DFT results

Task: estimate the r2SCAN result for tetragonal MgRh2Al (P4/mmm).
Answer: c13 109.1 GPa, c33 305.1 GPa, c44 101.8 GPa, Poisson's ratio (Voigt–Reuss–Hill average) 0.258, longitudinal acoustic velocity (polycrystalline average) 6.301 km/s and shear sound speed (polycrystalline) 3.597 km/s

Q: What does PBEsol give for rhombohedral CaZn2Si (R-3m)?
A: The c13 is 32.64 GPa, the c33 is 62.10 GPa, the c44 is 29.91 GPa, the ħω_p (directional average) is 5.490 eV, the unscreened plasma energy in the basal plane is 5.670 eV and the intraband plasma frequency ω_p (E ∥ c) is 5.111 eV.

Q: What does PBEsol give for rhombohedral SrCuZnGa (R3m)?
A: The c13 is 19.81 GPa, the c33 is 82.55 GPa, the c44 is 13.48 GPa, the ħω_p (directional average) is 5.196 eV, the unscreened plasma energy in the basal plane is 5.888 eV and the ⟨ρλ⟩ (orientational average) is 12.87 10⁻¹⁶ Ω m².

Q: What does PBEsol give for tetragonal LuSb2O4Cl (P4/mmm)?
A: The c13 is 36.73 GPa, the c33 is 105.9 GPa, the c44 is 30.47 GPa, the Poisson's ratio (Voigt–Reuss–Hill average) is 0.267, the longitudinal acoustic velocity (polycrystalline average) is 4.638 km/s and the shear sound speed (polycrystalline) is 2.615 km/s.

Task: estimate the PBEsol result for SnSi6C7 (R3m).
Answer: c13 62.02 GPa, c33 504.0 GPa, c44 132.2 GPa, Poisson's ratio (Voigt–Reuss–Hill average) 0.190, empirically estimated Vickers hardness 24.13 GPa and longitudinal acoustic velocity (polycrystalline average) 10.25 km/s

Task: estimate the PBEsol result for rhombohedral BeHgMg2S4 (R3m).
Answer: c13 46.78 GPa, c33 130.5 GPa, c44 14.08 GPa, Poisson's ratio (Voigt–Reuss–Hill average) 0.369, longitudinal acoustic velocity (polycrystalline average) 4.762 km/s and shear sound speed (polycrystalline) 2.172 km/s

Task: estimate the PBEsol result for tetragonal LiZn2AlO4 (I-42m).
Answer: c13 109.8 GPa, c33 158.3 GPa, c44 77.64 GPa, Poisson's ratio (Voigt–Reuss–Hill average) 0.329, longitudinal acoustic velocity (polycrystalline average) 6.525 km/s and shear sound speed (polycrystalline) 3.296 km/s

Task: estimate the PBEsol result for tetragonal LaTiBN (P4/nmm).
Answer: c13 63.34 GPa, c33 290.1 GPa, c44 58.72 GPa, maximum local spin moment 0.628 μ_B, Poisson's ratio (Voigt–Reuss–Hill average) 0.287 and longitudinal acoustic velocity (polycrystalline average) 6.012 km/s

Q: What does PBEsol give for tetragonal NbIn3 (I4/mmm)?
A: The c13 is 52.76 GPa, the c33 is 193.6 GPa, the c44 is 56.36 GPa, the Poisson's ratio (Voigt–Reuss–Hill average) is 0.255, the longitudinal acoustic velocity (polycrystalline average) is 4.575 km/s and the shear sound speed (polycrystalline) is 2.625 km/s.

Task: estimate the rVV10 result for trigonal HfSn3S3Se5 (P3m1).
Answer: c13 15.99 GPa, c33 34.70 GPa, c44 8.64 GPa and Poisson's ratio (Voigt–Reuss–Hill average) 0.271

Q: What does PBEsol give for tetragonal MgAg2SnS4 (I-42m)?
A: The c13 is 54.34 GPa, the c33 is 74.72 GPa, the c44 is 21.49 GPa, the Poisson's ratio (Voigt–Reuss–Hill average) is 0.386, the longitudinal acoustic velocity (polycrystalline average) is 4.307 km/s and the shear sound speed (polycrystalline) is 1.857 km/s.

Task: estimate the PBEsol result for tetragonal AuO (P4_2/mmc).
Answer: c13 135.2 GPa, c33 225.1 GPa, c44 4.46 GPa and Poisson's ratio (Voigt–Reuss–Hill average) 0.460

Task: estimate the PBEsol result for tetragonal Ag2NiCu (P4/mmm).
Answer: c13 142.1 GPa, c33 164.8 GPa, c44 85.75 GPa, ħω_p (directional average) 6.138 eV, unscreened plasma energy in the basal plane 6.131 eV and intraband plasma frequency ω_p (E ∥ c) 6.150 eV

Task: estimate the PBEsol result for tetragonal Hf2RuCu (P4/mmm).
Answer: c13 128.3 GPa, c33 222.6 GPa, c44 67.21 GPa, ħω_p (directional average) 4.477 eV, unscreened plasma energy in the basal plane 4.558 eV and intraband plasma frequency ω_p (E ∥ c) 4.309 eV

Q: What does SG4 give for tetragonal Na2RbPS4 (I-42m)?
A: The c13 is 13.89 GPa, the c33 is 28.06 GPa, the c44 is 9.02 GPa, the Poisson's ratio (Voigt–Reuss–Hill average) is 0.315, the longitudinal acoustic velocity (polycrystalline average) is 3.892 km/s and the shear sound speed (polycrystalline) is 2.022 km/s.

Q: What does PBEsol give for tetragonal FeNi5 (P4/mmm)?
A: The c13 is 177.9 GPa, the c33 is 324.7 GPa, the c44 is 147.2 GPa, the maximum local spin moment is 2.541 μ_B, the Poisson's ratio (Voigt–Reuss–Hill average) is 0.294 and the longitudinal acoustic velocity (polycrystalline average) is 6.285 km/s.

Task: estimate the HSE06 result for tetragonal ZrPt2Ni (P4/mmm).
Answer: c13 162.0 GPa, c33 354.2 GPa, c44 119.0 GPa, Poisson's ratio (Voigt–Reuss–Hill average) 0.289, longitudinal acoustic velocity (polycrystalline average) 5.001 km/s and shear sound speed (polycrystalline) 2.726 km/s

Task: estimate the PBEsol result for tetragonal yttrium orthoniobate (YNbO4) (I4_1/amd).
Answer: c13 85.15 GPa, c33 269.2 GPa, c44 30.62 GPa, Poisson's ratio (Voigt–Reuss–Hill average) 0.358, longitudinal acoustic velocity (polycrystalline average) 6.370 km/s and shear sound speed (polycrystalline) 2.999 km/s

Q: What does HISS give for tetragonal NaZn2AlTe4 (I-42m)?
A: The c13 is 34.61 GPa, the c33 is 52.07 GPa, the c44 is 19.07 GPa, the Poisson's ratio (Voigt–Reuss–Hill average) is 0.339, the longitudinal acoustic velocity (polycrystalline average) is 3.623 km/s and the shear sound speed (polycrystalline) is 1.789 km/s.

Task: estimate the optPBE-vdW result for tetragonal ScZrRuCo (P4mm).
Answer: c13 81.54 GPa, c33 257.7 GPa, c44 50.24 GPa, Poisson's ratio (Voigt–Reuss–Hill average) 0.304, longitudinal acoustic velocity (polycrystalline average) 5.593 km/s and shear sound speed (polycrystalline) 2.968 km/s

Q: What does r²SCAN+D3(BJ) give for trigonal TiAs2O6H2 (P-3)?
A: The c13 is 21.31 GPa, the c33 is 38.33 GPa, the c44 is 29.49 GPa and the Poisson's ratio (Voigt–Reuss–Hill average) is 0.146.

Task: estimate the LDA result for Rb2ZnSnTe4 (I-42m).
Answer: c13 11.24 GPa, c33 55.55 GPa, c44 11.11 GPa, Poisson's ratio (Voigt–Reuss–Hill average) 0.263, longitudinal acoustic velocity (polycrystalline average) 2.700 km/s and shear sound speed (polycrystalline) 1.531 km/s

Q: What does PBEsol give for tetragonal IrCuZnAl (I-4m2)?
A: The c13 is 174.7 GPa, the c33 is 227.0 GPa, the c44 is 89.94 GPa, the Poisson's ratio (Voigt–Reuss–Hill average) is 0.347, the longitudinal acoustic velocity (polycrystalline average) is 4.960 km/s and the shear sound speed (polycrystalline) is 2.398 km/s.

Task: estimate the PBEsol+D3(BJ) result for Ba3S2Te (P-3m1).
Answer: c13 34.64 GPa, c33 64.28 GPa, c44 37.76 GPa, Poisson's ratio (Voigt–Reuss–Hill average) 0.267, longitudinal acoustic velocity (polycrystalline average) 3.957 km/s and shear sound speed (polycrystalline) 2.232 km/s